When a surface Al atom (bonded to F and 4 O, and to F of the adsorbate; 1.6 Å below the adsorbate-free surface's top heavy atom) beside intact adsorbed ClF3 on amorphous Al2O3 with 7.2 F per nm² (coverage 0.90 per nm²) is calculated with r²SCAN ΔSCF on r²SCAN+rVV10 geometries (remark: its lab check passed, but had no case like this; one small patch, and a learned potential made the glass; the surface is metastable, as it has a lower form; partly dissociated, with a bond stretched by over 18%; a bond of the surface opens), the core-level Al 2p3/2 binding-energy shift (relative to the substrate's own line) is 0.62 eV, the initial-state part of the Al 2p3/2 shift (relative to the substrate's own line) is 0.38 eV and the final-state (screening) part of the Al 2p3/2 shift (relative to the substrate's own line) is 0.24 eV.
When an Al atom (bonded to F and 2 C, and to O of the surface) of intact adsorbed AlMe2F on OH-terminated α-cristobalite SiO2(101) bearing 4.9 single Si–OH groups per square nanometer (coverage 0.61 per nm²) is calculated with HSE06 ΔSCF on r²SCAN+rVV10 geometries (remark: not checked against measurements), the core-level Al 2p3/2 binding-energy shift (relative to Al bonded to F and 2 C in gaseous AlMe2F) is -1.18 eV.
We ran r²SCAN ΔSCF on r²SCAN+rVV10 geometries on a surface Al atom (bonded to 3 N, and to O of the adsorbate; level with the adsorbate-free surface's top heavy atom) beside intact adsorbed acetic acid on bare AlN(10-10) (coverage 1.08 per nm²) (remark: its lab check passed, but had no case like this; at best metastable, as a reacted form is lower) and found that its core-level Al 2p3/2 binding-energy shift (relative to the substrate's own line) is 0.54 eV, its initial-state part of the Al 2p3/2 shift (relative to the substrate's own line) is 0.23 eV and its final-state (screening) part of the Al 2p3/2 shift (relative to the substrate's own line) is 0.31 eV.
When an Al atom (bonded to C and 2 Cl, and to 2 Ru and Al of the surface) of intact adsorbed AlMeCl2 on bare RuAl(110) (coverage 1.00 per nm²) is calculated with PBEsol ΔSCF on r²SCAN+rVV10 geometries (remark: not checked against measurements; at best metastable, as a reacted form is lower), the core-level Al 2p3/2 binding-energy shift (relative to Al bonded to C and 2 Cl in gaseous AlMeCl2, after adding the adsorbate-free surface's work function) is -3.44 eV.